DFT results

At the PBE0-D3(BJ) level, the gas-phase reaction Rh(hfac)(cod) → Rh(cod) + hfac (cod: 1,5-cyclooctadiene, hfac: hexafluoroacetylacetonato) shows a reactant Rh-O distance to the leaving group of 2.054 Å, a total Wiberg-Mayer bond order to the leaving ligand of 0.63, a total Bader charge of the departing ligand in the reactant complex of -0.71 e and an electronic dissociation energy to unrelaxed fragments of 508 kJ mol⁻¹.
At the PBE0-D3(BJ) level, the gas-phase reaction Rh(hfac)(C2H4)2 → Rh(C2H4)2 + hfac (hfac: hexafluoroacetylacetonato) shows a reactant Rh-O distance to the leaving group of 2.052 Å, a total Wiberg-Mayer bond order to the leaving ligand of 0.64, a total Bader charge of the departing ligand in the reactant complex of -0.69 e and an electronic dissociation energy to unrelaxed fragments of 495 kJ mol⁻¹.